Simulation summary

Within RPBE on rescaled rev-vdW-DF2 geometries, the Pd_Co defect 0.9 Å beneath the Co/Si-terminated (100) surface of CoSi (remark: the same calculation in rev-vdW-DF2 missed its lab check on pure metals; the clean slab may be magnetic) is found to have a ΔE for host + Pd(s) → host with Pd replacing one Co + Co(s, ferromagnetic) of 0.09 eV.

P_{i} in zinc blende gallium arsenide [F-43m] (defect charge of -1) was studied in r2SCAN + T-matrix (remark: not checked against measurements; the defect's scattering is probably a little low; a charged defect's resonance can depend on the cell's size), where its lowest resonant phonon-scattering frequency, sharp or broad, from the scattering phase shifts equals 1.6 THz.

a single tantalum atom in place of Si in the top plane of the Si/Ti-terminated C54 TiSi2 (131) surface (cell edges a₀ < b₀ < c₀) was studied in rev-vdW-DF2, where its h_Ta above the clean-surface top atomic plane equals -0.10 angstrom, its Ta displacement from the ideal lattice site equals 0.13 angstrom, its r(Ta–nearest Ti) equals 2.59 angstrom, its r(Ta–nearest Si) equals 2.62 angstrom, its Bader net atomic charge Q(Ta) equals 0.10 e and its largest shift in a host atom's position equals 0.14 angstrom.

Within DD-PBE0 on HSE06 geometries, Ge_{Al}–O_{N} in wurtzite aluminum nitride [P63mc] (Q = +1, S = 1/2, point group ~Cs) (remark: this charge is never the stable one) is found to have a N↑ − N↓ summed over all Al atoms of 0.07 electrons, a N↑ − N↓ summed over all Ge atoms of 0.43 electrons, a N↑ − N↓ summed over all N atoms of 0.33 electrons and a N↑ − N↓ summed over all O atoms of 0.17 electrons.

Within DFT (r2SCAN), a substrate-free layer, 0.23 nm thick, parallel to the (100) plane of zirconium nitride (ZrN) [Fm-3m] (1-atomic-layer slab, [001] transport direction, 300 K) (remark: not checked against measurements; magnetic here, unlike the bulk, perhaps spuriously; functionals differ widely on its moments; another spin state competes) is found to have a ballistic-limit G/W (chemical potential shift Δμ = -0.2 eV) of 1.74 G₀/nm, a ballistic-limit G/W (chemical potential shift Δμ = -0.1 eV) of 1.74 G₀/nm, a ballistic-limit G/W (chemical potential shift Δμ = +0.1 eV) of 2.20 G₀/nm and a ballistic-limit G/W (chemical potential shift Δμ = +0.2 eV) of 2.32 G₀/nm.

The removal of one surface atom as AuI(g) on initially bare Au(100), after adsorbing 8.9 I per nm² (1.34 nm² cell) was studied in rev-vdW-DF2//r2SCAN+rVV10 (remark: not checked against measurements; a rebuilt layer, which a real surface needn't reach; an upper bound), where its removal energy at the easiest site found, with any ligands taken from the surface equals 1.89 eV.

Within RPBE//r2SCAN+rVV10, the etch step (*N)2(*NH)ZrF + HCl(g) → (*N)2ZrClF···*NH2 (HCl adding across the Zr-N back bond (to *NH); Zr in place of the reacting Si atom; the site also has a dative bond to *NH) on β-phase Si3N4 (0001) surface functionalized with NH2 at 6.0 groups/nm² and NH at 6.0 groups/nm² (1.50 nm² surface cell) (remark: not checked against measurements) is found to have an energy of the product state with respect to the non-interacting reactants of -0.76 eV.

An F atom (bonded to 2 Al of the surface) of reacted PF5 (split into F4HOP (with OH from the slab, with no bond to the surface) and F (on Al)) on hydroxyl-covered (0001) face of alpha-Al2O3 bearing 15.3 bridged OH groups per square nanometre (areal coverage of 0.73 per square nanometer) was studied in r2SCAN ΔSCF on r2SCAN+rVV10 geometries (remark: not checked against measurements; other products may be lower), where its F 1s chemical shift referenced to gas-phase PF5, mean of 5 F bonded to P equals -5.33 eV, its initial-state contribution to the F 1s XPS shift relative to F bonded to P in the isolated PF5 molecule, averaged over 5 such atoms equals -3.56 eV and its final-state part of the F 1s XPS binding-energy shift relative to F bonded to P in isolated PF5, mean over 5 such atoms equals -1.77 eV.

thermal ALD of Ni on Ni(111) from Ni(tmeda)Cl2, then CH3CH2I, then H2 (doses: 10 Pa for 2 s then 100 Pa for 10 s then 100 Pa for 10 s, with 5 s purges, tmeda: tetramethylethylenediamine) was studied in a mean-field microkinetic model on RPBE//rev-vdW-DF2 (worse than guessing on published processes) (remark: this model missed its lab check; the model has no sink for the precursor's carbon, so any that stays limits growth; the precursor may be bound too weakly, as this method favours another spin), where its onset temperature of the ALD window in a scan from 50 to 400 °C equals 325 °C.

the dissociation Si2H6* → SiH3SiH2* + H* on the mixed Ru/Si-terminated RuSi(110) surface (CsCl structure) precovered with 6.2 CO per nm² (surface cell area 0.97 nm²) was studied in RPBE//rev-vdW-DF2 (remark: an adsorbate has partly split; an adsorbed state may be short-lived; it may split as it lands; the saddle has no imaginary mode on a rigid slab; the reactant is unbound in this method, so this means little; the top lies below the separated reactants or products), where its barrier height from the adsorbed reactant to the transition state equals -0.32 eV.

atomic Al adsorbed on Al/Rh-terminated RhAl(110) precovered with 4.9 AlCl per nm² (1.01 nm² cell) was studied in rev-vdW-DF2, where its shortest Al–Rh bond length between adsorbate and surface equals 2.38 angstrom and its shortest Al(adsorbate)–Al(surface) bond length equals 2.76 angstrom.

Within DFT (r2SCAN), Ga_{i} in trimolybdenum silicide (Mo3Si) [Pm-3n] is found to have a q_Bader(Ga) of -0.74 e, a μ(Ga) of 0 μ_B, a trace of the relaxation volume tensor of 21.1 Å3, a shortest Ga-Si interatomic distance of 2.12 angstrom and a shortest Ga-Mo interatomic distance of 2.43 angstrom.

Within HSE06 on r2SCAN geometries, an O atom (bonded to 2 In and 2 Zn; 3.42 Å from the defect) at an O vacancy holding one H (charge -1; as H on metal; the missing O was bonded to 2 In and 2 Zn; nearest metals Zn at 1.9 Å, In at 2.1 Å, In at 2.3 Å, Zn at 2.7 Å and Zn at 3.2 Å) in amorphous In-Zn-O with In:Zn = 1:2 (remark: such values missed their lab check; a learned potential made the glass; it may ionize in a larger cell; metals trap two of the electrons, and in HSE06 such forms are almost never as stable as charge +1) is found to have a ¹⁷O QCC (C_Q) of 2.56 MHz.

Within r2SCAN+rVV10, a single Ru adatom on C-covered Pt(111) (θ_C = 0.25 ML) (remark: the program warned about an electronic state; the added element's arrangement is assumed) is found to have a shortest adatom–C bond length at the global-minimum site of 1.93 angstrom, a height h at the preferred adsorption site, above the top atom of the clean surface of 1.27 angstrom, a net atomic charge from Bader analysis at the most stable site of 0.73 e and an adatom spin moment magnitude (Hirshfeld) at the preferred adsorption site of 0.00 μ_B.

gaseous VCl3(NiPr2)⁺ (singlet, cation of: trichloro(diisopropylamido)vanadium) was studied in r2SCAN-D4//ωB97X-D3(BJ) (remark: the ion is at best metastable), where its ΔE(singlet → triplet) excluding zero-point energy equals 0.80 eV.

Within r2SCAN+rVV10, an O atom (in H2O2Zr; bonded to H and Zr) of the adsorbed product of the step O-H* + O-Zr(OH)3* → (O)2Zr(OH)2* + H2O (earlier: ZrCl4 binds at O-H and loses Cl as HCl, then H2O replaces the grafted group's Cl with OH, releasing HCl (three times)) on monoclinic HfO2(-111) hydroxylated to 2.3 bridged and 2.3 terminal OH groups/nm² (areal coverage of 0.76 per square nanometer) (remark: the product may have lower forms) is found to have a bond distance R(O–H) of 0.95 angstrom, a bond distance R(O–Zr) of 1.95 angstrom and a height relative to the topmost heavy atom of the surface before adsorption of 2.5 angstrom.